| Crystal | Space group | Functional | Result | lab value |
|---|---|---|---|---|
| PbThF6 | P21/m | r2SCAN+rVV10 | density 8.27 g/cm³; cohesive energy 5.65 eV/atom | - |
| SrCuVS3 | Cmcm | a test of r2SCAN's magnetic order (no splitting calculated) | mean altermagnetic splitting in HSE06 0.000 eV | - |
| Rb3CuSnO5 | C2/m | a learned potential, which relaxed it where DFT didn't | volume, as a learned potential alone relaxes it 18.86 Å³ per atom; formation energy, as a learned potential alone relaxes it -1.517 eV per atom; energy above rivals, as a learned potential alone relaxes it 42 meV per atom | - |
| SrRh3Be2 | P6/mmm | r²SCAN | density 7.79 g/cm³; energy above competing phases 34 meV/atom; cohesive energy 4.75 eV/atom; states at Fermi level 0.42 per eV per atom | - |
| Rb3Li2I5 | Imm2 | r2SCAN+rVV10 | net moment 0.0 μB per atom | - |
| ZrTi2Co4Sn | I4/mmm | r²SCAN | calculated band gap 0.0 eV | - |
| FeCu3Sb2 | I-42d | r²SCAN | density 7.40 g/cm³; energy above competing phases 203 meV/atom; cohesive energy 3.37 eV/atom; states at Fermi level 0.26 per eV per atom | - |
| Ag2P3 | C2/m | r²SCAN | density 5.24 g/cm³; energy above competing phases 14 meV/atom; cohesive energy 3.21 eV/atom | Ag2P3 (phase not stated): density = 4.63 g/cm³ (293 K) |
| Ra2BiPaO6 | R-3 | HSE06 | calculated band gap 4.1 eV | - |
| K2CuNbSe4 | Fddd | r2SCANh | volume 30 Å³ per atom | - |
| CaMgAg2 | Fm-3m | GGA-PBE | shear modulus 13 GPa; Young's modulus 35 GPa | - |
| Li2LaPt2As2 | R-3m | r²SCAN | density 9.01 g/cm³; cohesive energy 4.51 eV/atom; states at Fermi level 0.184 per eV per atom | - |
| RbLuHfO4 | Pmc21 | DD-r2SCANH with spin-orbit coupling | calculated band gap 6.9 eV | - |
| thallium perrhenate | I41/amd | HSE06 | calculated least direct gap 4.30 eV | - |
| ScNi4Sn | F-43m | r²SCAN | shear modulus 65.9 GPa; Young's modulus 175 GPa | - |
| MnRuOs3 | Cmcm | r²SCAN | volume 14 Å³ per atom | - |